[transition-state theory on HSE06-D3(BJ)//r2SCAN+rVV10] a-SiO2 (4.1 OH/nm²), bis(ethylcyclopentadienyl)ruthenium adsorbed on a full inhibitor layer of benzoic acid (bound by PhCOOH + OH* → C7H5O2* + H2O; 3.4 per nm²), 1.45 nm² cell (remark: not checked against measurements; one patch of a glass that a learned potential made; the slab has a lower form; with estimated vibrations): molecular desorption activation energy from the local Arrhenius slope at 250 °C = 0.72 eV, log10[k_des,mol (s⁻¹)] at 150 °C = 9.6, log10[k_des,mol (s⁻¹)] at 250 °C = 11.3, log10[k_des,mol (s⁻¹)] at 350 °C = 12.4
[transition-state theory on r2SCAN+rVV10] clean W(110) surface, tricarbonyl(cycloheptatriene)molybdenum adsorbed on a full inhibitor layer of aniline (bound by aniline → C6H6N* + ½ H2; 2.7 per nm²), 1.48 nm² cell (remark: not checked against measurements; with estimated vibrations): molecular desorption activation energy from the local Arrhenius slope at 250 °C = 0.65 eV, log₁₀ of the Arrhenius prefactor for desorption of the intact molecule, in s⁻¹, at 250 °C = 17.9, log10[k_des,mol (s⁻¹)] at 150 °C = 10.1, log10[k_des,mol (s⁻¹)] at 250 °C = 11.6, log10[k_des,mol (s⁻¹)] at 350 °C = 12.6
[transition-state theory on rev-vdW-DF2//r2SCAN+rVV10] a-HfO2 (6.7 OH/nm²), tetrakis(dimethylamido)hafnium adsorbed on a full inhibitor layer of FC6H4NH2 (bound by FC6H4NH2 + OH* → C6H5NF* + H2O; 3.3 per nm²), less one molecule per cell,, 1.19 nm² cell (remark: not checked against measurements; one patch of a glass that a learned potential made; with estimated vibrations): molecular desorption activation energy from the local Arrhenius slope at 250 °C = 0.81 eV, log10[k_des,mol (s⁻¹)] at 150 °C = 9.5, log10[k_des,mol (s⁻¹)] at 250 °C = 11.3, log10[k_des,mol (s⁻¹)] at 350 °C = 12.6
[transition-state theory on optB88-vdW//r2SCAN+rVV10] clean Ru(0001) surface, HfCl4 adsorbed on a full inhibitor layer of butyl(dimethylamino)dimethylsilane (bound by SiMe2(nBu)(NMe2) → SiC8H20N* + ½ H2; 1.9 per nm²), less one molecule per cell,, 1.57 nm² cell (remark: not checked against measurements; with estimated vibrations): molecular desorption activation energy from the local Arrhenius slope at 250 °C = 2.86 eV, log10[k_des,mol (s⁻¹)] at 150 °C = -16.5, log10[k_des,mol (s⁻¹)] at 250 °C = -10.0, log10[k_des,mol (s⁻¹)] at 350 °C = -5.5